{"compound": "indium gallium oxide (amorphous, 1 In per 5 Ga)", "system": "O atom (bonded to 3 Ga; 2.71 Å from the defect) at interstitial H (charge +1; as a hydroxyl; nearest metals Ga at 2.4 Å, Ga at 2.6 Å, Ga at 2.7 Å, In at 2.8 Å and In at 2.9 Å)", "method": "r2SCAN", "remark": "not checked against measurements; a learned potential made the glass; without the cell's charged background, about 0.2 eV higher per unit of positive charge; with the core hole its sign may differ", "initial-state ΔBE(O 1s) vs. the O mean in the defect-free film [eV]": 0.32, "initial-state contribution to the O 1s binding energy shift, referenced to the same atom with no defect present [eV]": 0.01}
{"compound": "indium zinc oxide (amorphous, 1 In per 1 Zn)", "system": "Zn atom (bonded to 4 O at 1.89 to 2.09 Å), defect-free, quenched sample 7", "method": "r2SCAN with semicore states", "remark": "such values missed their lab check; a learned potential made the glass", "⁶⁷Zn quadrupole coupling constant (C_Q) [MHz]": 28.6}
{"compound": "the reaction (CH3)2NNH2* → CH3N(CH2)NH2* + H* on Mo(110) precovered with 2.3 (Cp) per nm²", "system": "1.75 nm² cell", "method": "optB88-vdW//rev-vdW-DF2", "remark": "the same calculation in rev-vdW-DF2 missed its lab check on clean surfaces' barriers", "intrinsic activation energy of the surface step, from the adsorbed reactant [eV]": 0.55}
{"compound": "CO on a bare zinc-blende-phase ZnS(110) slab", "system": "coverage 0.82 per nm², intact", "method": "HSE06-D3//r2SCAN+rVV10", "remark": "the same calculation in r2SCAN+rVV10 missed its lab check", "electronic adsorption energy ΔE_ads, exothermic negative [eV]": -0.45}
{"compound": "O solute at the Al Σ5(210)[001] STGB (fcc)", "system": "interstitial, 5.61 solute atoms per nm²", "method": "LAK + Landauer transport", "remark": "the same calculation in r2SCAN missed its lab check on pure metals' clean boundaries; the solute changed the boundary's structure; may not be converged", "solute-induced increase in specific grain boundary resistance [fΩ m²]": 0.321, "specific resistance (resistance × area) [fΩ m²]": 0.770, "average reflection probability R [%]": 51.6, "areal Landauer conductance [×10¹⁵ S/m²]": 0.6704}
{"compound": "hafnium oxide (HfO₂)", "space_group": "Pca2₁, #29", "system": "V_O-Ti_Hf complex, charge +1, spin 1/2, on the O site with 4 Hf at a mean 2.18 Å, about C1 symmetry, nucleus: O with 3 Hf at 2.03 to 2.13 Å, 2.99 Å from the atom with the most spin", "method": "HSE06", "remark": "the electron may be partly the host's own", "¹⁷O Fermi contact term [MHz]": -3.10, "¹⁷O anisotropic HFCC A_aniso (A∥ = A_iso + 2A_aniso) [MHz]": -0.82, "nuclear quadrupole coupling constant of ¹⁷O [MHz]": 1.74, "quadrupolar asymmetry parameter η_Q": 0.57, "Voronoi spin population of the atom [electrons]": 0.006, "site-projected net spin of p character (PAW sphere) [electrons]": 0.002}
{"compound": "monoclinic ZrO₂", "system": "Tc_Zr, net spin 1 μB at charge -2 and 2 μB at charge -3", "method": "DD-r2SCAN", "remark": "the spin is unsure; a lower electronic state was found; one charge is never the lowest (negative U); one vibration describes it poorly; such barriers missed their lab check, and real ones can be far lower", "classical barrier for electron capture at charge state -2 (configuration-coordinate diagram) [eV]": 0.71}
{"compound": "Cl elimination from adsorbed RhCl₃ to adsorbed RhCl₂ on Si-terminated RhSi(011) (MnP-type, lattice axes b < a < c) carrying 20.2 Rh/nm²", "system": "1.58 nm² cell", "method": "r2SCAN+rVV10//rev-vdW-DF2", "remark": "the same calculation in rev-vdW-DF2 missed its lab check on clean surfaces' barriers; the saddle is mainly another motion than the bond's breaking", "transition-state level on the energy profile, with the gas-phase reactant as zero [eV]": -6.56}